Simulation summary

α-quartz SiO2(0001) with 9.7 geminal silanols per nm², band of the symmetric C-H stretch of CH3 bonded to Si (3 modes per cell) at the reacting site after the step O-H* + SiMe3(NMe2) → O-SiMe3* + HNMe2, 1.4 nm² cell by PBEsol (remark: the product may have lower forms) -> mean length of the stretching bonds 1.103 Å
atomic N on the ferromagnetic Co(0001) surface, weakest-bound N at 10.5 atoms/nm² (5/cell), most stable site, others still adsorbed by rev-vdW-DF2 -> height of N above the clean surface's top atoms 1.21 Å, distance from N to the nearest Co 1.74 Å, distance from N to the nearest other N of the layer 2.63 Å, Bader charge of N -0.65 e, change in the slab's magnetic moment -10.1 μB
4H-SiC, (Sc_Si–S_C) defect complex, 4H phase, +1 charge state, C_3v configuration by r²SCAN -> mean distance from S to 3 Si neighbours (for the defect's S) 2.166 Å, net spin moment 0 μB
orthorhombic (Pca2_1) HfO2(001) ferroelectric capacitor with W(110) electrodes at zero bias, 8 cation planes thick, bcc W strained to fit the film, abrupt single-domain model, polarization counted from cubic fluorite, with 1/2 O added for each outermost cation at its top interface, polarized away from the top interface by LDA on r²SCAN+rVV10 geometries (remark: not checked against measurements) -> shift of the top interface's electron barrier from the stoichiometric interface's 0.12 eV